Computed values

| compound | space group | theory | remark | result |
|---|---|---|---|---|
| cubic Cd-Rh-Pd-Zn compound CdRhPdZn | F$\bar{4}$3m | PET-MAD-S 1.6 (machine-learned potential) | - | lowest q = 0 optical phonon frequency ν$_{opt}$ (minus sign if imaginary) 148.7 cm-1 |
| Tl2CdZnF6 | P4/mmm | B3PW91 | doubtful: the step to a band edge, which was taken from another method's bands, may not hold here | computed bandgap energy 5.4 eV |